First-principles data

AlH₂F/γ-TiAl(110) (Al-terminated) by rev-vdW-DF2 (remark: a bond is so stretched that an adsorbate may be little more than its pieces) => shortest bond from adsorbate Al to surface Ti 2.64 Å, shortest bond from adsorbate Al to surface Al 2.77 Å, shortest bond from adsorbate H to surface Ti 1.84 Å, shortest bond from adsorbate H to surface Al 1.76 Å, Al-F bond length within the adsorbate 1.67 Å, Al-H bond length within the adsorbate 1.82 Å